α-cristobalite SiO₂(101) surface with 4.9 single silanol groups per nm², surface O atom (bonded to Si, and to Hf of the adsorbate; 0.2 Å above the adsorbate-free surface's top heavy atom) beside the adsorbed product of the step O-H* + Hf(MeCp)2Me(OMe) → O-Hf(MeCp)2(OMe)* + CH4, coverage 0.61 per nm²
functional: r2SCAN on r2SCAN+rVV10 geometries
remark: the product may have lower forms
ground-state q_Bader(O): -1.46 e
Bader charge on core-ionised O, counting the hole's positive charge: -0.84 e

alpha-alumina, N on the O site, charge -1, atom: O with 4 Al at 1.81 to 2.01 Å, 2.6 Å from the defect
functional: r²SCAN
O Bader charge q (ground state): -1.68 e
shift in the QTAIM atomic charge of O from its value in the defect-free crystal: -0.01 e

monoclinic hafnium oxide (P2₁/c), N in an interstitial position complexed with F on the O site, charge 0, on the O site with 3 Hf at 2.04 to 2.14 Å, atom: O with 1 N at 1.51 Å and 3 Hf at 2.11 to 2.70 Å, part of the defect
functional: r²SCAN
O Bader charge q (ground state): -0.87 e